Calculated properties

1. beta-ZrSi: DFT (r2SCAN) (remark: without LO-TO splitting) highest-frequency Γ mode without LO–TO splitting 401 cm⁻¹
2. BaAg2TiF8 (P2/m): DFT (r2SCAN) (remark: without LO-TO splitting) highest-frequency Γ mode without LO–TO splitting 590 cm⁻¹
3. Ag3PS4 (Pmn21): DFT (r2SCAN) (remark: without LO-TO splitting) highest-frequency Γ mode without LO–TO splitting 532 cm⁻¹
4. LiTlO2 (I41/amd): DFT (r2SCAN) (remark: without LO-TO splitting) highest-frequency Γ mode without LO–TO splitting 455 cm⁻¹
5. ordered W0.75Mo0.25Se2 (P-6m2): r2SCAN+rVV10 (remark: without LO-TO splitting) highest-frequency Γ mode without LO–TO splitting 355 cm⁻¹
6. Sr4P2O (Cmce): r2SCAN+rVV10 (remark: without LO-TO splitting) highest-frequency Γ mode without LO–TO splitting 465 cm⁻¹
7. TaNb3(PO4)6 (R3): DFT (r2SCAN) (remark: has imaginary modes; without LO-TO splitting) highest-frequency Γ mode without LO–TO splitting 1197 cm⁻¹
8. Ba5CrN5 (C2/m): r2SCAN+rVV10 (remark: without LO-TO splitting) highest-frequency Γ mode without LO–TO splitting 844 cm⁻¹
9. K2Bi8Se13 (C2/m): r2SCAN+rVV10 (remark: without LO-TO splitting) highest-frequency Γ mode without LO–TO splitting 195 cm⁻¹
10. La2ReO5 (I4/m): DFT (r2SCAN) (remark: without LO-TO splitting) highest-frequency Γ mode without LO–TO splitting 768 cm⁻¹
11. Ca3GeSi2O9 (P-1): DFT (r2SCAN) (remark: without LO-TO splitting) highest-frequency Γ mode without LO–TO splitting 1038 cm⁻¹
12. BaMgF4 (Cmc21): DFT (r2SCAN) (remark: without LO-TO splitting) highest-frequency Γ mode without LO–TO splitting 515 cm⁻¹